Calculated properties

[DD-RSH-CAM] h-BN (space group P6_3/mmc, No. 194), ruthenium incorporated on the boron sublattice (remark: less sure for a partly filled d or f shell): ε(0/+1) − Ev = 2.39 eV, Ec − ε(0/+1) = 4.34 eV, ε(-1/0) − Ev = 4.26 eV, Ec − ε(-1/0) = 2.47 eV
[DD-r2SCAN] zinc-blende SiGe (space group F-43m), P on Ge's site next to a vacancy of Si, an ordered alloy, in its lowest form at each charge (remark: the spin is unsure; not checked against measurements): lowest eigenvalue of the elastic dipole tensor in charge state -1, with the Fermi level at the VBM (positive for lattice expansion) = -13.1 eV, middle principal elastic dipole moment at charge -1, Fermi level at VBM (sign convention: positive expands the crystal) = -13.1 eV, elastic dipole tensor, max. principal value (q = -1, EF at VBM, > 0 for expansion) = -1.1 eV
[B2GP-PLYP-D3(BJ)//ωB97X-D3(BJ)] gaseous GaMe2(CH2Ph), name: (benzyl)dimethylgallium (remark: not checked against measurements): adiabatic ionisation potential (AIP) = 7.48 eV, adiabatic electron affinity = 0.17 eV, anion VDE = 0.89 eV
[scalar-relativistic LDA] Sr–Cs pair (neutral atoms, isolated), zero of energy at infinitely separated atoms, lowest electronic state obtained (remark: not checked against measurements): interatomic potential at 3.75 Å = 0.049 eV, interatomic potential at 4 Å = -0.116 eV, interatomic potential at 4.4 Å = -0.231 eV
[PBEsol with a finer k-mesh on r2SCAN+rVV10 geometries] a shorted capacitor of wurtzite AlN (0001) between SrO-ended SrMoO3(001) electrodes, 8 cation planes thick, cubic perovskite SrMoO3 strained to fit the film, single domain (remark: the same calculation in r2SCAN+rVV10 missed its lab check; an electrode reconstructed; an interface reacted; sensitive to spin; includes any change in the interface's bonding): n-type SBH difference between polarization states (away from minus toward the electrode) = 3.18 eV
[ωB97M-V/SMD//B3LYP-D4] intermediate in the aqueous cleavage of the Si-As bond of SiH2(OH)-AsH2 (a cluster model of arsenic-doped silicon) by HF2⁻, 3 further explicit waters, etchant at 1 mol/L, associative path; at this point: adduct: Wiberg bond index (WBI) for the Si-As bond to the departing group = 0.92, intrinsic atomic orbital (IAO) charge on the Si center = 1.04 e, IAO-derived partial atomic charge on the As being displaced = -0.16 e, new-bond Si–F Wiberg index = 0.43
[PBE0-D3(BJ)] gas-phase reaction CH2CHCHCCH2 → CH2CCHCCH + H2: size of the transition state's single imaginary frequency = 1182 cm-1, shortest C-H distance in the transition state (breaking bond) = 1.572 Å, longest C-H distance in the transition state (breaking bond) = 1.583 Å, H···H distance in the TS, forming bond = 0.925 angstrom
[transition-state theory on ωB97M-V//r2SCAN+rVV10] amorphous HfO2 with 6.7 OH per nm², reaction [C6H5S]* + HfCl4 → Cl* + [C6H5S]HfCl3 at a full inhibitor layer of benzenethiol (bound by PhSH + OH* → C6H5S* + H2O; 4.2 per nm²), less one molecule per cell,, 1.19 nm² cell, gas at 10 Pa (remark: not checked against measurements; from a constrained structure, not a true saddle; in the adsorbed product the ligand only bridges to the surface; one patch of a glass that a learned potential made; the products lie above the transition state; with estimated vibrations): log10 of the reverse rate constant in s⁻¹ at 250 °C = 10.7
[r2SCAN] polar orthorhombic (Pca21) ZrO2 with N on 3.12% of the anion sites and compensating vacancies on 1.56% of the O sites, (111) film at 0% biaxial strain, Zr32O61N2 cell, single domain, axis 1 the long one and 3 along the polarization as counted from fluorite (remark: not checked against measurements): e33 piezoelectric coefficient = -1.13 C/m², e31 piezoelectric coefficient = -1.59 C/m², e32 piezoelectric coefficient = -1.63 C/m², e15 piezoelectric coefficient = -0.23 C/m², e24 piezoelectric coefficient = 0.70 C/m²
[LAK + Boltzmann transport with a constant mean free path] AuCu3-type YTl3, at the r2SCAN equilibrium geometry (remark: not checked against measurements): relative resistivity change in a transverse magnetic field (orbital effect, averaged over three axes, B times mean free path of 100 T nm) = 3.5 %, relative resistivity change in a transverse magnetic field (orbital effect, averaged over three axes, B times mean free path of 1000 T nm) = 56 %, longitudinal orbital magnetoresistance Δρ/ρ at Bℓ = 100 T nm, averaged over three axes = 1.9 %, longitudinal orbital magnetoresistance Δρ/ρ at Bℓ = 1000 T nm, averaged over three axes = 30 %
[r2SCAN+rVV10//rev-vdW-DF2] atomic C adlayer on Si-terminated NbSi2(10-12), cell cross-section 1.53 nm^2 (remark: not checked against measurements): mean reaction energy per adsorbate for forming the adlayer from CH4(g) and H2(g), at 0.7 nm⁻² = 2.01 eV
[r2SCAN] beta-Si3N4, platinum incorporated on the silicon sublattice (remark: the spin is unsure): no. of unpaired electrons for defect charge +2 = 0.0, no. of unpaired electrons for defect charge +1 = 1, no. of unpaired electrons for defect charge -3 = 1, no. of unpaired electrons for defect charge -4 = 0.0, on-site magnetic moment of Pt in the +1 charge state, integrated over the PAW sphere = 0.38 μB, on-site magnetic moment of Pt in the -3 charge state, integrated over the PAW sphere = 0.48 μB
[RPBE on r2SCAN+rVV10 geometries] one Ta atom on free-standing monolayer 1T-PtSe2 with one Se vacancy in the upper face (remark: the same calculation in r2SCAN+rVV10 missed its lab check; may not be converged): energy at the penetration transition state, referenced to the free atom = -3.43 eV
[ωB97M-V/SMD//B3LYP-D4] the aqueous cleavage of the Si-Si bond of SiH2(OH)-Si(SiH3)2GeH3 (a cluster model of SiGe) by OH⁻, 3 further explicit waters, etchant at 1 mol/L, associative path (remark: this method missed its lab check): Gibbs free energy barrier at 25 °C (largest rise from the reactants or any preceding minimum) = 55.4 kJ mol⁻¹, common logarithm of the transition-state theory (TST) rate per bond per second in 1 molar etchant at 25 °C = 3.1, log10 of the bimolecular Eyring rate constant per bond (L mol⁻¹ s⁻¹, 25 °C, dilute limit) = 5.4
[HSE06] fluorite CaF2, sodium interstitial (remark: a lower state may be missing; the carriers may be the host's own; a further charge may be stable; this method missed its lab check): q_max (stable charge states) = 1 e, lowest stable defect charge state = 0.00 e
[PBEsol on r2SCAN geometries] monoclinic HfO2(010) between W(110) electrodes, model's 3 O atoms bonded to two Hf and one W in the monoclinic HfO2(010) in a stack (remark: atoms' shifts narrowly missed their lab check; one small model of the interface; the shift's zero is unsure by a few tenths of an eV): average initial-state O 1s core-level shift relative to the mean binding energy 3–5.5 Å from the metal in monoclinic HfO2(010) = 0.09 eV, min. initial-state O 1s BE shift vs. the mean line in m-HfO2(010) at 3–5.5 Å from the metal = 0.02 eV, maximum initial-state (IS) O 1s core-level binding-energy shift, with zero at the mean line 3–5.5 Å into the monoclinic HfO2(010) from the metal = 0.18 eV
[B3LYP-D4/C-PCM with no outer waters] aqueous-phase [Cu(S2O3)(H2O)3], square pyramidal, doublet, ligand bound by 1 S and 1 sulfuryl O; ligand, in any protonation state: thiosulfate: O–H bond length for the most positively charged H = 0.972 angstrom, vibrational ZPE = 231.4 kJ mol⁻¹, coordination number of Cu = 5
[r2SCAN with semicore states] amorphous phase of In-Ga-Zn-O with 1:3:2 cation stoichiometry, Ga atom (bonded to 4 O at 1.82 to 1.93 Å), defect-free, melt-quenched sample 4 (remark: such values missed their lab check; a learned potential made the glass): ⁷¹Ga quadrupole coupling constant (C_Q) = 21.7 MHz
[HSE06] β-Ga2O3 (space group C2/m), C on O's site next to N on O's site, charge 0, spin 1/2, on the O site with 3 Ga at a mean 1.87 Å and the O site with 3 Ga at a mean 1.87 Å, about Cs symmetry, nucleus: C with 1 N at 1.43 Å and 3 Ga at 2.01 to 2.06 Å, part of the defect and with the most spin (remark: this charge is never the stable one): ¹³C hyperfine tensor eigenvalue with the smallest absolute value = -7.32 MHz, principal ¹³C hyperfine coupling constant of intermediate magnitude = -9.55 MHz, ¹³C hyperfine principal value Azz (largest in magnitude) = 138 MHz, core contribution to A_iso(¹³C) = -55.4 MHz
[r2SCAN on r2SCAN+rVV10 geometries] am-SiO2 with a surface OH concentration of 4.1 per nm², intact adsorbed SiMe3Cl, θ = 0.69 nm⁻² (remark: one small patch, and a learned potential made the glass; the surface is metastable, as it has a lower form): vacuum-level shift upon adsorption (vs. the adsorbate-free surface) = -0.01 eV
[RPBE//r2SCAN+rVV10] β-ZrF4(-111) slab, reaction Zr* + F* + SiI4(g) → ZrI* + SiFI3(g) at a top Zr atom (originally bonded to 6 F), 1.80 nm^2 surface supercell (remark: not checked against measurements): reaction energy ΔE for taking up the ligand = 0.04 eV
[rev-vdW-DF2] MoH2Cp2 adsorbed on Mo(110) precovered with 6.8 O per nm², cell cross-section 1.75 nm^2 (remark: this method missed its lab check on clean surfaces): adsorption energy E_ads (negative = bound) = -3.05 eV
[HSE06-D3(BJ)//r2SCAN+rVV10] Si(100)-(2×1), with one Cl on each dimer atom, etch step H(g) → H (on its neighbour Si), with the surface's Si-Si parted (the first reaction of H• near the Si-Si back bond of (*Si)2(*SiCl)SiCl), 1.18 nm² cell (remark: not checked against measurements): adsorption energy of the unreacted molecule (negative = exothermic) = -0.02 eV, E(product) − E(separated reactants) = -0.92 eV
[optB88-vdW on rev-vdW-DF2 geometries] bare Cu(111) substrate, ordered monolayer of the thiol C6H5F9S (R-SH → RS* + ½ H2, R = 1H,1H,2H,2H-perfluorohexyl), 3.64 molecules/nm², 2 per cell (remark: not checked against measurements; noisy by about 0.05 eV): WF of the uncoated surface = 5.06 eV